DFT results

| Crystal | Symmetry | Theory | Result |
|---|---|---|---|
| CoPtSi4 | P4/mmm, no. 123 | DFT (r2SCAN) | atomic volume 14.1 A^3/atom |
| RbYTe2 | P-3m1, no. 164 | DFT (PBEsol) | formation energy from the elements -1.37 eV/atom |
| Hf6Nb2VIn3 | Cmmm, no. 65 | PBEsol+SOC | net magnetic moment μ 0.10 μB/atom |
| ZrAg2In | F-43m, no. 216 | PET-OMAD-S (machine-learned potential) | lowest optical phonon frequency at Γ (imaginary shown as negative) 108.1 1/cm |